DFT results

Task: estimate the r2SCAN+rVV10 result for amorphous Sb47Se29Te24 (remark: a learned potential made the glass).
Answer: density 5.617 g/cm³, Young's modulus 21.011 GPa, mean coordination 2.633, mean bond length 2.784 Å and formation energy -0.073 eV/atom

Q: What does r2SCAN+rVV10 give for amorphous B46C15N10H29 (mass density 1.851 g cm⁻³) (remark: a learned potential made the glass)?
A: The Cahill-Pohl minimum thermal conductivity at 300 K is 1.8 W/(m K), the Cahill-Pohl minimum thermal conductivity at high temperature is 3.0 W/(m K), the longitudinal speed of sound is 9.61 km/s and the transverse speed of sound is 5.55 km/s.

Task: estimate the r2SCAN+rVV10 result for amorphous 50Bi2O3-50La2O3 (mol%) (remark: a learned potential made the glass; this method failed its lab check; its conductivities tend to be low).
Answer: Allen-Feldman thermal conductivity (100 K) 0.319 W/(m K), Allen-Feldman thermal conductivity (150 K) 0.412 W/(m K), Allen-Feldman thermal conductivity (200 K) 0.474 W/(m K), Allen-Feldman thermal conductivity (250 K) 0.516 W/(m K), Allen-Feldman thermal conductivity (400 K) 0.576 W/(m K) and Allen-Feldman thermal conductivity (500 K) 0.593 W/(m K)

Q: What does r2SCAN+rVV10 give for amorphous Si0.77Y0.23O0.809N0.717 (remark: a learned potential made the glass)?
A: The harmonic heat capacity (100 K) is 0.196 J/(g K), the harmonic heat capacity (150 K) is 0.322 J/(g K), the harmonic heat capacity (200 K) is 0.430 J/(g K), the harmonic heat capacity (250 K) is 0.520 J/(g K), the harmonic heat capacity (300 K) is 0.595 J/(g K) and the harmonic heat capacity (400 K) is 0.705 J/(g K).